Simulation summary

Compound & Method & Remark & Electron barrier [eV] & Hole barrier [eV] \\
\hline
monoclinic TaSe3(001)/tetragonal Ga2AsP(100) [zincblende (110)] & r2SCAN+rVV10 with HSE06 band edges & this method failed a lab check: a barrier's change between two metals on one substrate & 0.91 & 0.85 \\
Pm-3m YPt3(111) on Fm-3m SrS(100) & r2SCAN+rVV10 with HSE06 band edges & this method failed a lab check: a barrier's change between two metals on one substrate & 0.84 & 2.57 \\
ScSi on a BAs(110) substrate & r2SCAN with HSE06 band edges & this method failed a lab check: a barrier's change between two contacts on one III–V crystal; this method failed a lab check: a barrier's change between two nitrides or other such compounds on Si or Ge & 1.49 & 0.27 \\
Hf5Ga3 on a CdSe(000-1) substrate & r2SCAN with HSE06 band edges & this method failed its lab check & -0.46 & 1.88 \\
PdCu3 on an AlGaN2(0001) substrate & r2SCAN with HSE06 band edges & this method failed its lab check & 2.03 & 2.15 \\
monolayer ZrNCl on MoSi2(110) & r2SCAN+rVV10 with HSE06 band edges & this method failed a lab check: a barrier's change between two contacts, against spectra & 0.139 & 2.742 \\
TaRu on an InGaAs2(001) substrate & r2SCAN with HSE06 band edges & this method failed its lab check & -0.02 & 0.54 \\
hexagonal Ti(10-10)/tetragonal LaSF(001) & r2SCAN+rVV10 with HSE06 band edges & this method failed a lab check: a barrier's change between two metals on one substrate & -0.33 & 2.69 \\
orthorhombic TiSi(001)/cubic Mg3P2(110) & r2SCAN+rVV10 with HSE06 band edges & this method failed a lab check: a barrier's change between two metals on one substrate & 0.45 & 1.78 \\
rhombohedral Ni3S2(10-11)/rhombohedral CsGeI3(11-20) & r2SCAN+rVV10 with HSE06 band edges & this method failed a lab check: a barrier's change between two metals on one substrate & 0.16 & 0.91 \\
ZrPt3 on 3C-SiC(001) & r2SCAN with HSE06 band edges & this method failed its lab check & 0.68 & 1.54 \\
Pt2Si on a Si(100) substrate, with Cl segregation & r2SCAN with HSE06 band edges & this method failed its lab check & 0.69 & 0.43 \\
cubic ScPt(110)/tetragonal AlInAs2(112) [zincblende (110)] & r2SCAN+rVV10 with HSE06 band edges & this method failed a lab check: a barrier's change between two metals on one substrate & 0.31 & 1.09 \\
Fm-3m NbN(100) on P41212 TeO2(101) & r2SCAN+rVV10 with HSE06 band edges & this method failed a lab check: a barrier's change between two metals on one substrate & 1.20 & 2.92 \\
GaTe monolayer contacted by Pt(111) & r2SCAN+rVV10 with HSE06 band edges & this method failed a lab check: a barrier's change between two contacts, against spectra & 0.946 & 1.176 \\
Zr3Au on a Cd2SeTe(110) substrate & r2SCAN with HSE06 band edges & this method failed its lab check & -0.37 & 1.47 \\